Q: What does DFT (r2SCAN) give for Mg₃PdCu₂ intermetallic (space group P4/mmm)?
A: The plasma frequency is 7.65 eV, the rms Fermi velocity is 10.5 ×10⁵ m/s, the resistivity times mean free path is 9.03 ×10⁻¹⁶ Ω m², the lowest plasma frequency is 7.21 eV, the highest plasma frequency is 7.86 eV and the resistivity times mean free path along best axis is 8.43 ×10⁻¹⁶ Ω m².

Q: What does DFT (r2SCAN) give for BiPtSe (bismuth platinum selenide) (space group P2₁3)?
A: The plasma frequency is 3.43 eV, the rms Fermi velocity is 4.68 ×10⁵ m/s and the resistivity times mean free path is 21.3 ×10⁻¹⁶ Ω m².

Task: estimate the DFT (r2SCAN) result for Nb₅GaP₂ (niobium gallium phosphide) (space group I4/mcm).
Answer: plasma frequency 3.95 eV, rms Fermi velocity 4.47 ×10⁵ m/s, resistivity times mean free path 15.1 ×10⁻¹⁶ Ω m², lowest plasma frequency 3.86 eV, highest plasma frequency 4.14 eV and resistivity times mean free path along best axis 14.0 ×10⁻¹⁶ Ω m²

Q: What does DFT (r2SCAN) give for Ba₂Pt₅Ga₄ intermetallic (space group Fmmm)?
A: The plasma frequency is 3.01 eV, the rms Fermi velocity is 4.95 ×10⁵ m/s, the resistivity times mean free path is 29.5 ×10⁻¹⁶ Ω m², the lowest plasma frequency is 2.06 eV, the highest plasma frequency is 3.88 eV and the resistivity times mean free path along best axis is 19.0 ×10⁻¹⁶ Ω m².

Q: What does DFT (r2SCAN) give for La₃Pd₁₂Ga intermetallic (space group P4/mmm)?
A: The plasma frequency is 3.17 eV, the rms Fermi velocity is 4.62 ×10⁵ m/s, the resistivity times mean free path is 25.0 ×10⁻¹⁶ Ω m², the lowest plasma frequency is 2.51 eV, the highest plasma frequency is 3.45 eV and the resistivity times mean free path along best axis is 20.8 ×10⁻¹⁶ Ω m².

Q: What does DFT (r2SCAN) give for SrCaLa intermetallic (space group P4/nmm)?
A: The plasma frequency is 1.87 eV, the rms Fermi velocity is 2.32 ×10⁵ m/s, the resistivity times mean free path is 35.7 ×10⁻¹⁶ Ω m², the lowest plasma frequency is 1.86 eV, the highest plasma frequency is 1.88 eV and the resistivity times mean free path along best axis is 35.5 ×10⁻¹⁶ Ω m².

Task: estimate the DFT (r2SCAN) result for LiAcMgPt₂ intermetallic (space group I-4m2).
Answer: plasma frequency 4.39 eV, rms Fermi velocity 6.07 ×10⁵ m/s, resistivity times mean free path 16.5 ×10⁻¹⁶ Ω m², lowest plasma frequency 4.01 eV, highest plasma frequency 5.07 eV and resistivity times mean free path along best axis 13.0 ×10⁻¹⁶ Ω m²

Task: estimate the r²SCAN+rVV10 result for La₇BCl₁₂ (space group R-3).
Answer: plasma frequency 0.72 eV, rms Fermi velocity 1.76 ×10⁵ m/s, resistivity times mean free path 190 ×10⁻¹⁶ Ω m², lowest plasma frequency 0.51 eV, highest plasma frequency 1.01 eV and resistivity times mean free path along best axis 110 ×10⁻¹⁶ Ω m²

Task: estimate the DFT (r2SCAN) result for Ru₂AlGe (ruthenium aluminum germanide) (space group P4/mmm).
Answer: plasma frequency 6.43 eV, rms Fermi velocity 6.73 ×10⁵ m/s, resistivity times mean free path 9.74 ×10⁻¹⁶ Ω m², lowest plasma frequency 6.07 eV, highest plasma frequency 6.61 eV and resistivity times mean free path along best axis 9.36 ×10⁻¹⁶ Ω m²

Task: estimate the DFT (r2SCAN) result for Y4NiZn (space group F-43m).
Answer: plasma frequency 1.71 eV, rms Fermi velocity 1.77 ×10⁵ m/s and resistivity times mean free path 34.0 ×10⁻¹⁶ Ω m²

Task: estimate the DFT (r2SCAN) result for GdCoIn₅ intermetallic (space group P4/mmm).
Answer: plasma frequency 3.63 eV, rms Fermi velocity 5.90 ×10⁵ m/s, resistivity times mean free path 23.5 ×10⁻¹⁶ Ω m², lowest plasma frequency 3.10 eV, highest plasma frequency 3.86 eV and resistivity times mean free path along best axis 21.3 ×10⁻¹⁶ Ω m²

Task: estimate the DFT (r2SCAN) result for Co₂NiSi₂ (cobalt nickel silicide) (space group P4/mbm).
Answer: plasma frequency 3.31 eV, rms Fermi velocity 2.93 ×10⁵ m/s, resistivity times mean free path 14.0 ×10⁻¹⁶ Ω m², lowest plasma frequency 2.74 eV, highest plasma frequency 4.23 eV and resistivity times mean free path along best axis 8.79 ×10⁻¹⁶ Ω m²

Task: estimate the DFT (r2SCAN) result for Sr₂AgAu₆Al intermetallic (space group C2/m).
Answer: plasma frequency 4.00 eV, rms Fermi velocity 6.78 ×10⁵ m/s, resistivity times mean free path 21.7 ×10⁻¹⁶ Ω m², lowest plasma frequency 3.21 eV, highest plasma frequency 4.56 eV and resistivity times mean free path along best axis 17.3 ×10⁻¹⁶ Ω m²

Q: What does DFT (r2SCAN) give for Zr₄CuAs (zirconium copper arsenide) (space group P4/mcc)?
A: The plasma frequency is 2.85 eV, the rms Fermi velocity is 2.85 ×10⁵ m/s, the resistivity times mean free path is 18.8 ×10⁻¹⁶ Ω m², the lowest plasma frequency is 2.44 eV, the highest plasma frequency is 3.53 eV and the resistivity times mean free path along best axis is 13.4 ×10⁻¹⁶ Ω m².

Task: estimate the DFT (r2SCAN) result for PuSn₃ intermetallic (space group Pm-3m).
Answer: plasma frequency 3.65 eV, rms Fermi velocity 3.56 ×10⁵ m/s and resistivity times mean free path 16.3 ×10⁻¹⁶ Ω m²

Q: What does DFT (r2SCAN) give for CaMn₆As₄ (calcium manganese arsenide) (space group P-6m2)?
A: The plasma frequency is 0.85 eV, the rms Fermi velocity is 2.21 ×10⁵ m/s, the resistivity times mean free path is 166 ×10⁻¹⁶ Ω m², the lowest plasma frequency is 0.53 eV, the highest plasma frequency is 1.27 eV and the resistivity times mean free path along best axis is 80.1 ×10⁻¹⁶ Ω m².

Task: estimate the r²SCAN+rVV10 result for Ac₃OsBr₃ (actinium osmium bromide) (space group P2₁/m).
Answer: plasma frequency 0.49 eV, rms Fermi velocity 2.55 ×10⁵ m/s, resistivity times mean free path 590 ×10⁻¹⁶ Ω m², lowest plasma frequency 0.19 eV, highest plasma frequency 0.79 eV and resistivity times mean free path along best axis 238 ×10⁻¹⁶ Ω m²

Task: estimate the DFT (r2SCAN) result for Ca2NiAs2 (space group C2/m).
Answer: plasma frequency 2.60 eV, rms Fermi velocity 3.54 ×10⁵ m/s, resistivity times mean free path 28.8 ×10⁻¹⁶ Ω m², lowest plasma frequency 1.05 eV, highest plasma frequency 3.88 eV and resistivity times mean free path along best axis 15.4 ×10⁻¹⁶ Ω m²

Task: estimate the r²SCAN+rVV10 result for Ac₄Ir₂S (actinium iridium sulfide) (space group R-3m).
Answer: plasma frequency 0.66 eV, rms Fermi velocity 2.19 ×10⁵ m/s, resistivity times mean free path 272 ×10⁻¹⁶ Ω m², lowest plasma frequency 0.42 eV, highest plasma frequency 0.75 eV and resistivity times mean free path along best axis 218 ×10⁻¹⁶ Ω m²

Task: estimate the DFT (r2SCAN) result for Fe5NiPt2 (space group Pbam).
Answer: plasma frequency 5.48 eV, rms Fermi velocity 4.36 ×10⁵ m/s, resistivity times mean free path 10.8 ×10⁻¹⁶ Ω m², lowest plasma frequency 5.37 eV, highest plasma frequency 5.64 eV and resistivity times mean free path along best axis 9.15 ×10⁻¹⁶ Ω m²

Task: estimate the DFT (r2SCAN) result for Sr4Pd4Al (space group P42/n).
Answer: plasma frequency 2.54 eV, rms Fermi velocity 3.64 ×10⁵ m/s, resistivity times mean free path 30.8 ×10⁻¹⁶ Ω m², lowest plasma frequency 2.10 eV, highest plasma frequency 2.73 eV and resistivity times mean free path along best axis 27.4 ×10⁻¹⁶ Ω m²

Q: What does DFT (r2SCAN) give for Mn₂YLaSi₂C (space group Cm)?
A: The plasma frequency is 0.90 eV, the rms Fermi velocity is 1.71 ×10⁵ m/s, the resistivity times mean free path is 115 ×10⁻¹⁶ Ω m², the lowest plasma frequency is 0.80 eV, the highest plasma frequency is 1.01 eV and the resistivity times mean free path along best axis is 102 ×10⁻¹⁶ Ω m².

Task: estimate the r²SCAN+rVV10 result for Sr₃CaPt intermetallic (space group C2/c).
Answer: plasma frequency 2.39 eV, rms Fermi velocity 4.09 ×10⁵ m/s, resistivity times mean free path 38.1 ×10⁻¹⁶ Ω m², lowest plasma frequency 2.12 eV, highest plasma frequency 2.63 eV and resistivity times mean free path along best axis 31.5 ×10⁻¹⁶ Ω m²

Task: estimate the DFT (r2SCAN) result for BaMgPdAl (space group R3m).
Answer: plasma frequency 4.39 eV, rms Fermi velocity 5.41 ×10⁵ m/s, resistivity times mean free path 15.6 ×10⁻¹⁶ Ω m², lowest plasma frequency 1.88 eV, highest plasma frequency 5.21 eV and resistivity times mean free path along best axis 11.7 ×10⁻¹⁶ Ω m²

Q: What does DFT (r2SCAN) give for TiCu4 (space group Pnma)?
A: The plasma frequency is 3.29 eV, the rms Fermi velocity is 3.28 ×10⁵ m/s, the resistivity times mean free path is 16.3 ×10⁻¹⁶ Ω m², the lowest plasma frequency is 3.00 eV, the highest plasma frequency is 3.78 eV and the resistivity times mean free path along best axis is 12.8 ×10⁻¹⁶ Ω m².

Q: What does DFT (r2SCAN) give for D022 Ni₃Cr?
A: The plasma frequency is 3.75 eV, the rms Fermi velocity is 2.44 ×10⁵ m/s, the resistivity times mean free path is 9.70 ×10⁻¹⁶ Ω m², the lowest plasma frequency is 3.26 eV, the highest plasma frequency is 3.97 eV and the resistivity times mean free path along best axis is 9.02 ×10⁻¹⁶ Ω m².

Q: What does DFT (r2SCAN) give for SrMg₆Ga₄ intermetallic (space group P-6m2)?
A: The plasma frequency is 3.92 eV, the rms Fermi velocity is 6.54 ×10⁵ m/s, the resistivity times mean free path is 21.9 ×10⁻¹⁶ Ω m², the lowest plasma frequency is 3.63 eV, the highest plasma frequency is 4.45 eV and the resistivity times mean free path along best axis is 17.3 ×10⁻¹⁶ Ω m².

Task: estimate the DFT (r2SCAN) result for BaNiRhSb2 (space group I-4m2).
Answer: plasma frequency 4.05 eV, rms Fermi velocity 4.50 ×10⁵ m/s, resistivity times mean free path 14.4 ×10⁻¹⁶ Ω m², lowest plasma frequency 3.63 eV, highest plasma frequency 4.24 eV and resistivity times mean free path along best axis 12.2 ×10⁻¹⁶ Ω m²

Q: What does DFT (r2SCAN) give for Zr8Fe2Zn (space group C2/m)?
A: The plasma frequency is 1.72 eV, the rms Fermi velocity is 1.68 ×10⁵ m/s, the resistivity times mean free path is 30.5 ×10⁻¹⁶ Ω m², the lowest plasma frequency is 1.63 eV, the highest plasma frequency is 1.85 eV and the resistivity times mean free path along best axis is 27.4 ×10⁻¹⁶ Ω m².

Q: What does r²SCAN+rVV10 give for Ni₂AsSe₃ (space group P-3m1)?
A: The plasma frequency is 4.42 eV, the rms Fermi velocity is 5.02 ×10⁵ m/s, the resistivity times mean free path is 14.1 ×10⁻¹⁶ Ω m², the lowest plasma frequency is 3.46 eV, the highest plasma frequency is 4.83 eV and the resistivity times mean free path along best axis is 12.1 ×10⁻¹⁶ Ω m².

Q: What does DFT (r2SCAN) give for La2Ni4ZnSb3 (space group P-4m2)?
A: The plasma frequency is 3.60 eV, the rms Fermi velocity is 4.30 ×10⁵ m/s, the resistivity times mean free path is 17.3 ×10⁻¹⁶ Ω m², the lowest plasma frequency is 2.79 eV, the highest plasma frequency is 3.95 eV and the resistivity times mean free path along best axis is 14.1 ×10⁻¹⁶ Ω m².

Q: What does DFT (r2SCAN) give for Sr₃PdPt₆B₂ (strontium palladium platinum boride) (space group R-3m)?
A: The plasma frequency is 2.90 eV, the rms Fermi velocity is 5.56 ×10⁵ m/s, the resistivity times mean free path is 34.0 ×10⁻¹⁶ Ω m², the lowest plasma frequency is 2.42 eV, the highest plasma frequency is 3.66 eV and the resistivity times mean free path along best axis is 22.9 ×10⁻¹⁶ Ω m².